Crystal	Symmetry	System	Functional	Remark	Result
3C-SiC	F-43m	Co on Si's site, 3C polytype, charge 0, spin 1/2, about Cs symmetry, nucleus: C with 3 Si at 1.85 to 1.86 Å and 1 Co at 1.94 Å, 1.94 Å from the atom with the most spin	r2SCAN on HSE06 geometries	in a test radical the isotropic part was over 25% off the all-electron value	isotropic HFCC for ¹³C 33.8 MHz; ¹³C anisotropic hyperfine parameter b (A∥ = a + 2b) 15.0 MHz
diamond (C)	-	complex formed by a substitutional Mg dopant and a substitutional Ge dopant, charge +1, spin 1/2, about Cs symmetry, nucleus: C with 4 C at 1.52 to 1.55 Å, 2.31 Å from the atom with the most spin, mean of 2 alike	DFT-HSE06	-	isotropic HFCC for ¹³C 18.3 MHz; ¹³C anisotropic hyperfine parameter b (A∥ = a + 2b) 5.22 MHz; site spin magnetisation (Voronoi-cell integration) 0.036 electrons; s contribution to the site's PAW-sphere spin magnetisation 0.003 electrons; p contribution to the site's PAW-sphere spin magnetisation 0.025 electrons